First-principles data

Within TM, R-Nb2O5 (-1% axial strain in the [010] direction) is found to have an E(ε) − E(0) of 1.017 meV atom⁻¹ and an applied uniaxial stress (σ > 0 for tension) of -2.123 GPa.

Within AM05, ScAgAu (I4mm) is found to have a density of states N(E) averaged over approximately E_F ± 0.2 eV of 0.368 states/eV per atom and a ⟨v_F⟩ of 5.409 10⁵ m/s.

Fr2AsCl5 (I4mm, #107) (ε_biax = +1.5% in the (001) plane) was studied in r2SCAN+SOC, where its E(ε) − E(0) equals 0.685 meV atom⁻¹ and its mean in-plane stress σ_∥ (positive = tensile) equals 0.197 GPa.

LaV2Si2C (P4/mmm, #123) was studied in hybrid DFT (HSE06), where its density of states N(E) averaged over approximately E_F ± 0.2 eV equals 0.382 states/eV per atom, its Hill shear modulus equals 122.3 GPa, its isotropic Young's modulus in the Voigt–Reuss–Hill (VRH) scheme equals 293.4 GPa, its c11 equals 353.7 GPa, its c12 equals 89.40 GPa and its c13 equals 77.79 GPa.

BeZnCd2S2Se2 (Pm, #6) was studied in r2SCAN+D3(BJ)+SOC, where its electron band mass equals 0.18 m0.

Within r2SCAN+D3(BJ), GaCl (C2/m, #12) (applied [100]–[010] shear of +1.2%) is found to have a calculated minimum vertical band gap of 0.912 eV.

LiAlS2 (P3m1, #156) was studied in DFT (r2SCAN), where its reciprocal of the direction-averaged inverse hole effective mass equals 0.867 m0.

KIrS2 (R3m, #160) (+1.5% axial strain in the [0001] direction) was studied in hybrid DFT (HSE06) (remark: without LO-TO splitting), where its highest Γ-point phonon frequency equals 348 1/cm.

HfPt3S8 (P-3m1, #164) was studied in rVV10 (remark: without LO-TO splitting), where its highest Γ-point phonon frequency equals 323 1/cm.

GaBi (Fm-3m) was studied in PBEsol+D3(BJ), where its density of states N(E) averaged over approximately E_F ± 0.2 eV equals 0.537 states/eV per atom and its ⟨v_F⟩ equals 12.88 10⁵ m/s.

CuGaSTe (I212121, #24) was studied in DFT (PBEsol) (remark: doubtful: the gap is so narrow that the bands may be inverted), where its reciprocal of the direction-averaged inverse hole effective mass equals 0.126 m0.

Within DFT (PBEsol), Li2H4O2BrI (Pmm2, #25) (remark: doubtful) is found to have a reciprocal of the direction-averaged inverse hole effective mass of 0.743 m0.

CaAl2S4 (I422) was studied in hybrid DFT (HSE06), where its mean atomic volume equals 22 Å³/atom.

CdZn2SeTe2 (I-4m2, #119) was studied in DFT (PBEsol), where its c13 equals 42.30 GPa, its c33 equals 67.88 GPa, its c44 equals 27.42 GPa, its Poisson's ratio (Voigt–Reuss–Hill average) equals 0.322, its longitudinal sound speed in the polycrystalline material equals 3.702 km/s and its transverse sound velocity v_t of the polycrystalline aggregate equals 1.896 km/s.

In2GaP3 (P3m1, #156) was studied in GFN1-xTB (tight binding) (remark: without LO-TO splitting), where its highest Γ-point phonon frequency equals 368 1/cm.

Within r2SCAN+rVV10, KCd2GaSe4 (I-4) (remark: doubtful: it includes the strain energy of another functional's geometry) is found to have an enthalpy of formation of -0.8 eV atom⁻¹.

Within DFT (r2SCAN), KCl3 (R-3m, #166) is found to have an enthalpy of formation of -1.1 eV atom⁻¹.

Y3Pt2NiGa3 (P-62m) was studied in hybrid DFT (HSE06) (remark: doubtful: it includes the strain energy of another functional's geometry), where its enthalpy of formation equals -1.1 eV atom⁻¹.

Within r2SCAN+D3(BJ), Cd2AlNO2 (Cmc21, #36) (remark: doubtful) is found to have a static k value of 10.

K2SBr6 (Fm-3m) was studied in HLE17 (remark: doubtful), where its reciprocal of the direction-averaged inverse hole effective mass equals 1.482 m0.

Within SevenNet-0 (machine-learned potential), Ta3Nb3Ir2 (Pmm2, #25) is found to have an enthalpy of formation of -0.4 eV atom⁻¹.

Within GW (G0W0 from r2SCAN), ZnHfN2 (P3m1) is found to have a calculated band gap E_g of 3.3 eV.

Hf4Cr (I4/m, #87) was studied in DFT (LDA), where its density of states N(E) averaged over approximately E_F ± 0.2 eV equals 1.258 states/eV per atom.

Within hybrid DFT (HSE06), L12 TiAl3 (Pm-3m) (+1% uniaxial strain along [110], other dimensions held) is found to have a density of states N(E) averaged over approximately E_F ± 0.2 eV of 0.497 states/eV per atom, a ⟨v_F⟩ of 5.807 10⁵ m/s, an E(ε) − E(0) of 0.992 meV atom⁻¹ and an applied uniaxial stress (σ > 0 for tension) of 2.064 GPa.